## a Si dangling bond (backed by three N) near the interface of Si3N4 on the polar faces of Al0.25Ga0.75N, 1.0 Å into the amorphous Si3N4 from interface 2, the N face, (000-1), of Al0.25Ga0.75N against Si3N4, total charge 0, reaction: Si-H + HF → Si-F + H2
RPBE results
remark: one path at one site in one model; not checked against measurements
reactant-state energy measured from the neutral passivated site and a gas-phase HF molecule at infinite separation: 0.10 eV
ΔE_TS relative to a lone neutral passivated DB and HF gas: 1.91 eV
final-state energy relative to the isolated neutral passivated site and gas-phase HF: 0.43 eV
asymptotic reaction energy (separated reactants to separated products): -1.08 eV

## β-Si3N4(0001) surface with 6.0 NH2 and 6.0 NH groups per nm², C atom (in a molecule with no bond to the surface; bonded to N and 3 C; one of 2 alike) of intact adsorbed Mo(NtBu)2(NMe2)2, adsorbate coverage of 0.67 per nm²
HSE06 ΔSCF on r2SCAN+rVV10 geometries results
remark: its lab check passed, but had no case like this
BE(C 1s) relative to E_vac of the surface prior to adsorption (single-line experimental calibration): 290.73 eV

## the aqueous cleavage of the Si-O bond of Si(OSiH3)2(O⁻)-OSiH3 (a cluster model of SiO2 in an alkali) by water, 3 further explicit waters, in pure water, associative path
r2SCAN-D4/SMD//B3LYP-D4 results
remark: this method missed its lab check; the change with temperature is unreliable
log₁₀(k_TST/s⁻¹) per bond (pure H₂O, 80 °C): 2.3
log₁₀(k_TST/s⁻¹) per bond (pure H₂O, 160 °C): 3.9

## reaction of [Co(C5H7O2)(H2O)4]⁺ with C5H7O2⁻ in water yielding dissolved [Co(C5H7O2)2(H2O)2] plus 2 H2O, ligand, in any protonation state: acetylacetonate
ωB97M-V/SMD//B3LYP-D4 with 12 explicit outer waters results
remark: this method missed its lab check; the method's mean absolute error on like measurements is 2.5 log units
log₁₀ K_bind (25 °C): 8.6
Δ_rG° at 25 °C: -48.8 kJ/mol

## formation of [Au(NO3)2(H2O)2]⁺ from [Au(NO3)(H2O)3]²⁺ and NO3⁻ with release of H2O in aqueous solution, ligand, in any protonation state: nitrate
PBE0-D3(BJ)/SMD//B3LYP-D4 with no outer waters results
remark: the same calculation in ωB97M-V/SMD missed its lab check; the method's mean absolute error on like measurements is 10.0 log units
log₁₀ K_bind (25 °C): 9.6

## a-In–Ga–Zn–O with cation ratio In:Ga:Zn = 3:2:1, O atom (bonded to 3 In and 1 Ga at 1.91 to 2.23 Å), pristine structure from quench run 4
HSE06 on r2SCAN geometries results
remark: such values missed their lab check; a learned potential made the glass; the sign means little, as η is near 1
NQCC C_Q for ¹⁷O: 2.00 MHz

## Si(100)-(2×1), with one OH and one H on each dimer, and every OH on the same side of the row, Cl atom (in Cl2Si; bonded to Si; one of 2 alike) of reacted SiCl2 (turned into Cl2HOSi (with OH from the slab, on Si)), coverage 0.85 per nm²
r2SCAN on r2SCAN+rVV10 geometries results
remark: the surface is metastable, as it has a lower form; other products may be lower
initial-state Bader charge of Cl (no core hole): -0.76 e
net Bader charge of the core-ionized chlorine atom, core-hole charge included: 0.01 e
increase in the adsorbate's Bader electron population with the core hole (an overestimate of the charge transfer): 0.48
spread of initial-state Cl 2p3/2 binding-energy shifts over like sites (maximum minus minimum): 0.27 eV

## P42/nmc-phase Hf0.5Zr0.5O2(100) slab between two Ta-terminated TaN(111) contacts held at the same potential, 8 cation planes thick, ordered alloy, clamped to the polar phase's lattice, pseudocubic indices, fourfold axis in the plane along the polar phase's long axis, rock-salt TaN strained to fit the film, abrupt single-domain model
PBEsol on r2SCAN+rVV10 geometries results
remark: not checked against measurements; some inner layers became distorted; an electrode reconstructed; rough, as the potential in the film isn't linear
OOP electric field magnitude in the film: 0.4 MV/cm